First-principles data

crystal & symmetry & theory & volume [Å³/atom] \\
\hline
TlAl$_{3}$(BO$_{3}$)$_{4}$ & R32 & DFT-r2SCAN & 8.9 \\